| Compound | Symmetry | Case | Method | Bader charge of the Ca atom (defect charge -1) [e] |
|---|---|---|---|---|
| Al7GaN8 | Cm, monoclinic | point defect Ca(Al), ordered alloy, Wyckoff position 2a, coordinated by 4 N at an average distance of 1.90 Å | DFT-r2SCAN | 1.41 |